DFT results

We ran rev-vdW-DF2 on Ru(10-15) slab with a CH3O adsorbate layer (surface cell area 1.35 nm²) and found that its work function (0.7 per nm²) is 4.69 eV, its mean Bader charge per adsorbate (0.7 per nm²) is -0.47 e, its work function (3.0 per nm²) is 4.13 eV, its mean Bader charge per adsorbate (3.0 per nm²) is -0.49 e, its work function (4.4 per nm²) is 3.89 eV and its mean Bader charge per adsorbate (4.4 per nm²) is -0.48 e.
We ran r2SCAN on an isolated 1.12 nm thick (110) slab of Mo in Im-3m, No. 229 (thickness: 5 atomic layers, adsorbate: Cl (ordered, top side only), coverage: 7.1 atoms/nm²) (remark: this method missed its lab check on elements' work functions) and found that its work function (mean of the top and bottom faces) is 4.56 eV.
We ran RPBE//r²SCAN+rVV10 on bare Cu(110) following nitrogen adsorption, 5.6 × 10¹⁴ cm⁻² N added (0.72 nm² surface cell) (remark: a rebuilt layer, which a real surface needn't reach; r2SCAN+rVV10 missed its lab check on level shifts) and found that its work function is 4.89 eV and its change in work function from the unmodified surface is 0.59 eV.